MoSi2-type PdTi2 (I4/mmm) by r2SCAN meta-GGA -> electronic DOS in a window of about ±0.2 eV centered on the Fermi energy 0.590 states/eV per atom, average Fermi velocity 4.497 10⁵ m/s, intraband plasma frequency ωp (isotropic average) 4.577 eV, intraband plasma energy for polarisation parallel to the basal plane 4.848 eV, c-axis Drude plasma frequency 3.979 eV, directionally averaged resistivity–mean free path product 11.29 10⁻¹⁶ Ω m²
Rh2Sb (Fm-3m) by r2SCAN meta-GGA -> electronic DOS in a window of about ±0.2 eV centered on the Fermi energy 0.400 states/eV per atom, average Fermi velocity 7.425 10⁵ m/s
Ga2PdLaSi (I4mm) by r2SCAN+rVV10+SOC -> electronic DOS in a window of about ±0.2 eV centered on the Fermi energy 0.303 states/eV per atom
D019 Mg3Y by HSE06 hybrid DFT -> electronic DOS in a window of about ±0.2 eV centered on the Fermi energy 0.584 states/eV per atom
CuHfAs2 (R-3m) by HSE06 hybrid DFT -> electronic DOS in a window of about ±0.2 eV centered on the Fermi energy 0.462 states/eV per atom, average Fermi velocity 5.964 10⁵ m/s
V3Se2 (I4/mmm) by HSE06 hybrid DFT -> electronic DOS in a window of about ±0.2 eV centered on the Fermi energy 0.414 states/eV per atom
NiHfSi2 (P4/nmm) by DFT-LDA -> electronic DOS in a window of about ±0.2 eV centered on the Fermi energy 0.569 states/eV per atom
Cu3Si (Pm-3m), with the lattice vectors of Ni3Si by vdW-DF-C09 -> electronic DOS in a window of about ±0.2 eV centered on the Fermi energy 0.246 states/eV per atom, average Fermi velocity 10.43 10⁵ m/s
PbGe (Cm), with the lattice vectors of SnGe by HSE06 hybrid DFT -> electronic DOS in a window of about ±0.2 eV centered on the Fermi energy 0.273 states/eV per atom
ZnAuMg2Ba (I4mm) by vdW-DF-cx -> electronic DOS in a window of about ±0.2 eV centered on the Fermi energy 0.673 states/eV per atom
Ag2As (P4/nmm) by rMS-RPBEl -> electronic DOS in a window of about ±0.2 eV centered on the Fermi energy 0.402 states/eV per atom
AlFeMnMo (P4mm) by LAK -> electronic DOS in a window of about ±0.2 eV centered on the Fermi energy 0.372 states/eV per atom, average Fermi velocity 2.694 10⁵ m/s
GaTiN2 (R3m) by r2SCAN+SOC -> electronic DOS in a window of about ±0.2 eV centered on the Fermi energy 0.318 states/eV per atom
WNbTa2C2 (P3m1) by DFT (PBEsol) -> electronic DOS in a window of about ±0.2 eV centered on the Fermi energy 0.320 states/eV per atom, Hill-averaged shear modulus GH 148.5 GPa, Young's modulus E in the Hill approximation 377.8 GPa, single-crystal elastic constant C11 498.8 GPa, single-crystal elastic constant C12 162.4 GPa, single-crystal elastic constant C13 164.3 GPa
Co8Cr (I4/mmm) by r2SCAN meta-GGA (remark: doubtful: the cell isn't fully relaxed) -> electronic DOS in a window of about ±0.2 eV centered on the Fermi energy 0.839 states/eV per atom, electron spin polarization in an energy window around EF -9.44 %, largest atomic spin magnetic moment 2.372 Bohr magnetons
PbSi2Ge3 (Imm2) by r2SCAN meta-GGA -> electronic DOS in a window of about ±0.2 eV centered on the Fermi energy 0.032 states/eV per atom
Co2Fe3 (C2/m), +2.4% biaxial strain in the (001) plane, other dimensions held by r2SCAN meta-GGA -> electronic DOS in a window of about ±0.2 eV centered on the Fermi energy 0.440 states/eV per atom, electron spin polarization in an energy window around EF -37.42 %, largest atomic spin magnetic moment 2.906 Bohr magnetons, total energy per atom referenced to zero strain 18.69 meV/atom, mean biaxial stress (tension positive) 10.25 GPa
GaIrLa2Sb (P4/mmm), with the lattice vectors of La2CoGaSb by HSE06 hybrid DFT -> electronic DOS in a window of about ±0.2 eV centered on the Fermi energy 0.405 states/eV per atom
NbScC2 (R-3m) by DFT (PBEsol) -> electronic DOS in a window of about ±0.2 eV centered on the Fermi energy 0.161 states/eV per atom, average Fermi velocity 5.358 10⁵ m/s, Hill-averaged shear modulus GH 172.8 GPa, Young's modulus E in the Hill approximation 417.9 GPa, single-crystal elastic constant C11 476.1 GPa, single-crystal elastic constant C12 119.1 GPa
ordered Hf0.5Zr1.5In (P-3m1) by DFT-LDA -> electronic DOS in a window of about ±0.2 eV centered on the Fermi energy 1.034 states/eV per atom
In3BiS2Te4 (R3m), with the lattice vectors of BiSc3S2Te4 by r2SCAN+D3(BJ)-ATM+SOC -> electronic DOS in a window of about ±0.2 eV centered on the Fermi energy 0.145 states/eV per atom
Ni5MnP (P4/mmm) by PBEsol+SOC -> electronic DOS in a window of about ±0.2 eV centered on the Fermi energy 0.425 states/eV per atom, largest atomic spin magnetic moment 3.320 Bohr magnetons, maximum absolute site-resolved orbital moment m_orb 0.014 Bohr magnetons
AlMoSi (P3212) by N12 -> electronic DOS in a window of about ±0.2 eV centered on the Fermi energy 0.544 states/eV per atom
HgCu2GeS2Te2 (Fmm2), +0.8% biaxial strain parallel to (010) by r2SCAN meta-GGA -> electronic DOS in a window of about ±0.2 eV centered on the Fermi energy 0.087 states/eV per atom, total energy per atom referenced to zero strain 1.061 meV/atom, mean biaxial stress (tension positive) 0.859 GPa